Ag<sub>3</sub>Mg<sub>2</sub>Ba (Cmcm)
functional: r²SCAN
L* value: 86
CIELAB a*: 2
color parameter b*: 2
chroma C*: 2

NpNa<sub>3</sub>F<sub>7</sub> (Cm)
functional: r2SCAN+U
local magnetic moment on Np: 2.58 Bohr magnetons